{"formula": "orthorhombic TiIrO₄", "sg": "Cmmm, no. 65", "xc": "MACE-MPA-0 (machine-learned potential)", "lowest optical phonon at the zone centre (negative if imaginary) [cm⁻¹]": -174.2}
{"formula": "rhombohedral FeCo₆", "sg": "R3̄m, no. 166", "xc": "MEAM (force field)", "lowest optical phonon at the zone centre (negative if imaginary) [cm⁻¹]": 65.94}
{"formula": "hexagonal LaY", "sg": "P6̄m2, no. 187", "xc": "SevenNet-0 (machine-learned potential)", "lowest optical phonon at the zone centre (negative if imaginary) [cm⁻¹]": 43.68}
{"formula": "rhombohedral Mg₂CdZnO₄", "sg": "R3m, no. 160", "xc": "DFT (PBE)", "lowest optical phonon at the zone centre (negative if imaginary) [cm⁻¹]": 92.40}
{"formula": "tetragonal IrNiCuAl₃", "sg": "P4mm, no. 99", "xc": "SevenNet-0 (machine-learned potential)", "remark": "doubtful: it relaxed to a cell whose proportions differ from the given one's by over 8%", "lowest optical phonon at the zone centre (negative if imaginary) [cm⁻¹]": 61.99}
{"formula": "tetragonal FeCo₂Ni₃", "sg": "P4mm, no. 99", "xc": "EAM (force field)", "lowest optical phonon at the zone centre (negative if imaginary) [cm⁻¹]": 106.9}
{"formula": "orthorhombic CoPd₂Ni₃", "sg": "Amm2, no. 38", "xc": "EAM (force field)", "lowest optical phonon at the zone centre (negative if imaginary) [cm⁻¹]": 128.7}
{"formula": "orthorhombic CoPtGe₂", "sg": "Pmn2₁, no. 31", "xc": "MACE-MPA-0 (machine-learned potential)", "lowest optical phonon at the zone centre (negative if imaginary) [cm⁻¹]": 62.42}
{"formula": "rhombohedral InGaSeTe", "sg": "R3m, no. 160", "xc": "PBE+D3", "lowest optical phonon at the zone centre (negative if imaginary) [cm⁻¹]": 55.15}
{"formula": "rhombohedral Ag₂Al₅", "sg": "R3̄m, no. 166", "xc": "EAM (force field)", "lowest optical phonon at the zone centre (negative if imaginary) [cm⁻¹]": 44.24}
{"formula": "rhombohedral InGaS₂", "sg": "R3m, no. 160", "xc": "DFT (LDA)", "lowest optical phonon at the zone centre (negative if imaginary) [cm⁻¹]": 56.73}
{"formula": "monoclinic ZrSnS₄", "sg": "P2/m, no. 10", "xc": "PBE+D3(BJ)", "lowest optical phonon at the zone centre (negative if imaginary) [cm⁻¹]": 38.94}